## aqueous [Mn(H2PO4)(OH)(H2O)4]⁺, octahedral, quintet, ligand bound by 1 phosphoryl O, protonated at phosphoryl O ×2; ligand, in any protonation state: phosphate
B3LYP-D4/C-PCM with 12 explicit outer waters results
average bond distance between Mn and the phosphoryl O of the ligand: 1.905 Å
d_avg(Mn–OH): 1.833 Å
mean manganese–oxygen distance for inner-sphere water ligands: 2.140 Å
H-bond count with outer waters (solute as donor): 9
number of HOH···solute hydrogen bonds from the outer waters: 4

## a shorted capacitor of polar (Pca21) Hf0.5Zr0.5O2 (111) between Rh(111) electrodes, 6 cation planes thick, ordered alloy, fcc Rh strained to fit the film, abrupt single-domain model, polarization counted from cubic fluorite, with 1/2 O added for each outermost cation at its top interface, polarized toward the top interface
TASK on r²SCAN+rVV10 geometries results
remark: not checked against measurements
E_z in the film (+z along the out-of-plane polarization): 4.8 MV/cm

## BP (space group F-43m) doped with Ge to 1.3×10²¹ cm⁻³ (3.12% substitution of B), r2SCAN cell size and shape kept as before doping, periodically spaced neutral dopants, local point group -43m
DFT (r2SCAN) results
remark: not checked against measurements
mean nearest-neighbour distance of germanium: 2.205 Å
off-centre displacement of germanium: 0.00 Å
average bond length of the replaced host atom before doping: 1.964 Å

## am-Ga2O3, Ga atom (bonded to 4 O; 2.66 Å from the defect) at interstitial H (charge -1; as H on metal; nearest metals Ga at 1.6 Å, Ga at 2.0 Å, Ga at 2.7 Å, Ga at 2.9 Å and Ga at 2.9 Å)
DFT (r2SCAN) results
remark: such values missed their lab check; a learned potential made the glass; usually not the lowest form at this charge
⁷¹Ga quadrupole coupling C_Q (eQV_zz/h): 20.9 MHz
quadrupolar asymmetry: 0.49

## C (space group No. 227), substitutional Ge neighboring a C self-interstitial (Ge_C–C_i), Cs geometry, charge q = -2
HSE06 at r²SCAN's lattice results
remark: the defect has a further local mode, which wasn't calculated
interatomic distance d_C–C from the defect C, averaged over 2 adjacent C atoms: 1.352 Å

## O-O-bond-conserving cleavage of the Si-N bond of Si(OH)F2-NHSiH3 by anionic HO2⁻ in water (cluster model of silicon nitride), 3 additional explicit water molecules, 1 M etchant, associative mechanism
ωB97M-V/SMD//B3LYP-D4 results
remark: this method missed its lab check; a deeper minimum may come first, from which it would be higher; ωB97M-V's Si-N barriers are far below those from measured etch rates
Gibbs free energy barrier at 25 °C (largest rise from the reactants or any preceding minimum): 46.0 kJ mol⁻¹
log10 of the pseudo-first-order Eyring rate constant per bond in s⁻¹ at 25 °C and 1 mol/L etchant: 4.7

## fluorine-passivated α-Al2O3(0001) with 10.2 fluorine atoms per nm², ligand transfer F* + SiBr4 → Br* + SiFBr3, which hands Br to a top Al atom (originally bonded to 2 O and 2 F), surface unit cell of 1.37 nm²
ωB97M-V//r²SCAN+rVV10 results
remark: r2SCAN+rVV10 missed its lab check on barriers; the starting site has a lower form
intrinsic activation energy (relative to the adsorbed reactant): 0.57 eV
ΔE_TS (relative to the separated reactants): 0.14 eV
reverse barrier from the adsorbed products: 1.08 eV
overall barrier including desorption (largest rise from any state to a later one): 0.57 eV

## β-Si3N4(0001) with surface group densities of 6.0 nm⁻² for NH2 and 6.0 nm⁻² for NH, etch step (*N)2(*NH)SiCl + HF(g) → (*N)2SiClF···*NH2 (HF adding across the Si-N back bond (to *NH)), 1.50 nm² supercell
transition-state theory on rev-vdW-DF2//r²SCAN+rVV10 results
remark: r2SCAN+rVV10 missed its lab check on barriers; a higher saddle may lie on the way
log10 of the rate constant in s⁻¹ for reaction from the adsorbed state at 25 °C: -14.1
log10 of the rate constant in s⁻¹ for reaction from the adsorbed state at 250 °C: -2.7

## Ge(100)-(2×1), with one OH and one H on each dimer, and every OH on the same side of the row, Cl atom (in Cl2HSi; bonded to Si; one of 2 alike) of reacted SiH2Cl2 (split into Cl2H2OSi (with OH from the slab, with no bond to the surface) and H (on Ge)), coverage 0.78 per nm²
PBEsol ΔSCF on r²SCAN+rVV10 geometries results
remark: its lab check passed, but had no case like this; other products may be lower
BE(Cl 2p3/2) relative to E_vac of the surface prior to adsorption (single-line experimental calibration): 204.86 eV

## dissociation of adsorbed COOH into adsorbed CO and OH on the Al-terminated NiAl(100) surface
RPBE//rev-vdW-DF2 results
remark: not checked against measurements
reaction energy at infinite separation of the adsorbed species: -0.98 eV

## trigonal LiNbO3, Ta-for-Nb substitution (TaNb)
DFT (r2SCAN) results
remark: this charge state isn't settled
Q_Bader(Ta), q = +4: 2.97 e

## bare monoclinic ZrO2(-111), reaction Ti(OiPr)4 → Ti(OiPr)3* + OiPr* (dissociative adsorption), 1.33 nm² cell
rev-vdW-DF2//r²SCAN+rVV10 results
remark: r2SCAN+rVV10 missed its lab check on barriers; a higher saddle may lie on the way; the saddle covers only a later part of the step
E_a (from the adsorbed state): 0.54 eV
ΔE_TS (vs. separated reactants): -2.78 eV

## amorphous sp²-bonded BN, reaction B-N + HCl → B-Cl + H-N of one molecule with one B-N bond, at one 1.44 Å bond picked for a low transition state, with the attacked B bonded to 3 N, and the leaving N to 3 B at angles of 106° and 112° to the bond, with the molecule beside it, before it reacts
r²SCAN+rVV10 results
remark: the glass is a bond-switching model
distance between the attacked B and the leaving N: 1.47 Å
distance from the molecule-derived Cl to the attacked B site: 3.22 Å
d(Cl_molecule–H_transferred): 1.34 Å
d(N_leaving–H_transferred): 1.77 Å

## aqueous reaction between the F⁻ anion and SiF3-C(SiH3)3 (a cluster analogue of SiC or SiCO) that breaks the Si–C linkage, 3 additional explicit water molecules, 1 M etchant, associative mechanism
r²SCAN-D4/SMD//B3LYP-D4 results
remark: this method missed its lab check; no saddle was found, so a constrained structure stands in for it; in ωB97M-V/SMD it lies below a neighboring minimum, so is no barrier from that side
first transition-state free energy referenced to the reactants at infinite separation (silicon–fluorine bond formation, 25 °C): 35.0 kJ mol⁻¹

## MoF5* dissociation to MoF4* + F* on the (110) face of Si-terminated Mo3Si carrying 3.0 N(CH3)2 per nm², 1.35 nm² surface supercell
harmonic transition-state theory on optB88-vdW//rev-vdW-DF2 results
remark: the same calculation in rev-vdW-DF2 missed its lab check on clean surfaces' barriers; the layer rearranges into a higher form than its reference, and a lower one may exist; may be too fast, as any rise to the separated fragments isn't counted
decadic logarithm of the forward rate coefficient in s⁻¹ at 200 °C: 10.6
decadic logarithm of the forward rate coefficient in s⁻¹ at 300 °C: 11.1
decadic logarithm of the forward rate coefficient in s⁻¹ at 400 °C: 11.4
log10 γ (reaction probability per gas-phase collision with the surface, no blocking by the layer, 300 °C): 0.0

## the aqueous cleavage of the Si-O bond of Si(OSiH3)(CH3)2-OSiH3 (a cluster model of a low-k organosilicate) by HF with H3PO4, 3 further explicit waters, etchant at 1 mol/L, its parts already together, associative path
ωB97M-V/SMD//B3LYP-D4 results
remark: this method missed its lab check
relative electronic energy of the pre-reactive complex (separated reactants set to zero): -37.1 kJ mol⁻¹
relative electronic energy of TS1 (Si–F formation and H transfer, separated reactants set to zero): 13.1 kJ mol⁻¹
electronic energy of the adduct intermediate relative to the separated reactants: 6.6 kJ mol⁻¹
electronic energy of TS2 (Si-O bond cleavage and H transfer) relative to the separated reactants: 8.6 kJ mol⁻¹
electronic energy of the exit-channel complex relative to the separated-reactant asymptote: -51.9 kJ mol⁻¹